Calculated properties

formula & case & theory & remark & result \\
\hline
the reaction TiBr4* + Al* → TiBr3* + AlBr* on Al-terminated γ-TiAl(110) & - & harmonic transition-state theory on RPBE//rev-vdW-DF2 & may include the slab's own magnetism & log10 of the reverse reaction rate per site in s⁻¹ at unit coverages and 300 °C 3.7 \\
SiH* → H* + Si* on Si-terminated tetragonal MoSi$_2$(112) & - & harmonic transition-state theory on RPBE//rev-vdW-DF2 & the saddle is mainly another motion than the bond's breaking & log10 of the reverse reaction rate per site in s⁻¹ at unit coverages and 300 °C 5.5 \\
the reaction CH2OH* → HCHO* + H* on Si-terminated C49-TiSi2(021) (axes a < c < b) & - & harmonic transition-state theory on r²SCAN+rVV10//rev-vdW-DF2 & the same calculation in rev-vdW-DF2 missed its lab check on barriers; the surface itself rearranges & log10 of the reverse reaction rate per site in s⁻¹ at unit coverages and 300 °C 2.8 \\
reaction Sc(MeCp)3* → Sc(cyclo[C(CH2)CHCHCHCH])(MeCp)2* + H* on Al/Sc-terminated Al3Sc(111) & - & harmonic transition-state theory on optB88-vdW//rev-vdW-DF2 & the same calculation in rev-vdW-DF2 missed its lab check on barriers; a bond is so stretched that an adsorbate may be little more than its pieces & log10 of the reverse reaction rate per site in s⁻¹ at unit coverages and 300 °C 1.4 \\
reaction Rh(MeCp)(chd)* + O* → Rh(cyclo[C(CH2)CHCHCHCH])(chd)* + OH* on Rh(211) & chd: 1,3-cyclohexadiene & harmonic transition-state theory on optB88-vdW//rev-vdW-DF2 & the same calculation in rev-vdW-DF2 missed its lab check on barriers; a bond is so stretched that an adsorbate may be little more than its pieces & log10 of the reverse reaction rate per site in s⁻¹ at unit coverages and 300 °C -9.6 \\
*O$_3$ → *O$_2$ + *O on Ru(0001) predosed with oxygen to 9.8 atoms nm⁻² & surface cell area 1.02 nm² & harmonic transition-state theory on RPBE//rev-vdW-DF2 & no saddle was found on the path & log10 of the reverse reaction rate per site in s⁻¹ at unit coverages and 300 °C -4.0; log10 of the reactive uptake coefficient at 300 °C, excluding site blocking by the layer 0.0 \\
reaction RhF* + H* → Rh* + HF* on Si-terminated MnP-type RhSi(011) (axes b < a < c) & - & harmonic transition-state theory on rev-vdW-DF2 & this method missed its lab check on barriers; the saddle is only one stage's, and another may be higher; the barrier may be far too high, as the path may not begin at the reactant's lowest pose; the path may not begin at the reactant's pose; DFT didn't follow the whole path & log10 of the reverse reaction rate per site in s⁻¹ at unit coverages and 300 °C 10.3 \\
cyclo[C(CHCH)CHCHCHCHCH]* + O* → cyclo[C(CHCH)CCHCHCHCH]* + OH* on Mo(321) & - & harmonic transition-state theory on optB88-vdW//rev-vdW-DF2 & the same calculation in rev-vdW-DF2 missed its lab check on barriers; the barrier may be too low, as DFT didn't follow the whole path & log10 of the reverse reaction rate per site in s⁻¹ at unit coverages and 300 °C 6.7 \\